Calculated properties

SrFeP2O7 [P21/c, No. 14] by r²SCAN+U and HSE06 → highest polar longitudinal frequency 1205 cm-1
Au3SbS3 [R3c, No. 161] by r²SCAN → highest polar longitudinal frequency 356 cm-1
Al2Sn2S5 [Pna21, No. 33] by r²SCAN → highest polar longitudinal frequency 483 cm-1
RhSnS [P21/c, No. 14] by r²SCAN → highest polar longitudinal frequency 364 cm-1
FeIn2AlO6 [R3] by r²SCAN+U and HSE06 → highest polar longitudinal frequency 701 cm-1
boron nitride (BN) [P-6m2, No. 187] by r²SCAN and r²SCAN+rVV10 → highest polar longitudinal frequency 1622 cm-1 [experiment: BN (zinc blende, F-43m): zone-centre LO phonon = 1310 cm⁻¹ (approximate, Raman spectroscopy)]
Ni2GaS3 [Cc] by r²SCAN+U and PBEsol+U → highest polar longitudinal frequency 385 cm-1
AgNO3 [R3c] by r²SCAN → highest polar longitudinal frequency 1420 cm-1
alpha-sodium dodecahydrododecaborate by r²SCAN → highest polar longitudinal frequency 2593 cm-1
AgGa5Se4S4 [P-42m, No. 111] by r²SCAN → highest polar longitudinal frequency 369 cm-1
Pb2SmAl3O8 [Pn-3m, No. 224] by r²SCAN → highest polar longitudinal frequency 945 cm-1
C3H5CdNO2S [P212121, No. 19] by r²SCAN and r²SCAN+rVV10 → highest polar longitudinal frequency 3510 cm-1
wurtzite-stannite Ag2ZnGeS4 by r²SCAN → highest polar longitudinal frequency 408 cm-1
rhodium diarsenide (RhAs2) [P21/c, No. 14] by r²SCAN → highest polar longitudinal frequency 298 cm-1
ZnMnIn2O6 [R3, No. 146] by r²SCAN+U and HSE06 → highest polar longitudinal frequency 670 cm-1
Sr3Ga3Ge2NbO14 [P321, No. 150] by r²SCAN → highest polar longitudinal frequency 833 cm-1
double perovskite Sm2CoMnO6 by r²SCAN+U and HSE06 → highest polar longitudinal frequency 678 cm-1
Ba3CrTa2O9 [C2/m, No. 12] by r²SCAN+U and HSE06 → highest polar longitudinal frequency 817 cm-1
AgMgGaTe3 [Cm, No. 8] by r²SCAN and r²SCAN+rVV10 → highest polar longitudinal frequency 284 cm-1
pyrochlore gadolinium stannate by PBEsol → highest polar longitudinal frequency 659 cm-1
AgAu2O4 [I41/a, No. 88] by r²SCAN and HSE06 → highest polar longitudinal frequency 672 cm-1
Ba5Te4Se [Immm] by r²SCAN and r²SCAN+rVV10 → highest polar longitudinal frequency 150 cm-1
Ba2ScSbO6 [Fm-3m] by r²SCAN → highest polar longitudinal frequency 704 cm-1
half-Heusler ScRhTe by r²SCAN → highest polar longitudinal frequency 249 cm-1
K5Te3 [I4/m, No. 87] by r²SCAN and r²SCAN+rVV10 → highest polar longitudinal frequency 159 cm-1
KCuPO4 [Cmce] by r²SCAN and HSE06 → highest polar longitudinal frequency 1206 cm-1
Rh2O3(II)-type indium sesquioxide by r²SCAN → highest polar longitudinal frequency 608 cm-1
zinc blende cadmium selenide [F-43m, No. 216] by r²SCAN and r²SCAN+rVV10 → highest polar longitudinal frequency 206 cm-1 [experiment: zone-centre LO phonon = 209 cm⁻¹ (zincblende, 300 K)]
Sr2GaWO6 [P21/c, No. 14] by r²SCAN+U and HSE06 → highest polar longitudinal frequency 770 cm-1
B-niobia [C2/c, No. 15] by r²SCAN → highest polar longitudinal frequency 973 cm-1
ordered CuGa0.5Al0.5S2 [I-4, No. 82] by r²SCAN → highest polar longitudinal frequency 469 cm-1
Sr3ZnIrO6 [C2/c] by PBEsol+U → highest polar longitudinal frequency 634 cm-1